TaMoN2 (Imm2)
functional: PBEsol
formation energy: -0.9 eV per atom

Cs2FeCdC6N6 (Fm-3m), neutral missing nitrogen atom, 32-atom supercell, elemental reference states
functional: PET-OMat-S (machine-learned potential)
formation energy: 4.0 eV

Ba2ZrHfO6 (Fm-3m)
functional: PBEsol
remark: doubtful
static dielectric constant: 53

Ti2SnN3Br (P4/mmm)
functional: PET-OMat-S (machine-learned potential)
shear modulus (Hill average): 73.98 GPa
Young's modulus (Hill average): 190.0 GPa
elastic constant C11: 329.0 GPa
elastic constant C12: 78.45 GPa
elastic constant C13: 63.79 GPa
elastic constant C33: 261.6 GPa

GeSiC (P3m1), (11-20) surface, 8.3 Å film
functional: PBEsol
calculated band gap: 0.0 eV

TaV3Nb2N6 (P-6)
functional: PBEsol
density of states within about 0.4 eV of the Fermi level: 0.258 states/eV per atom
energy of mixing from Ta2NbN3 and V2NbN3 in the P-62m structure: -3.661 meV/atom

Zn4Te3S (P-43m)
functional: PBEsol
volume: 25 Å³ per atom

SnGeO4 (Pnc2), neutral missing oxygen atom (next to 2 Ge and 1 Sn), 24-atom supercell, elemental reference states
functional: PBE+D3
remark: doubtful: it includes the strain energy of another functional's geometry
formation energy: 3.7 eV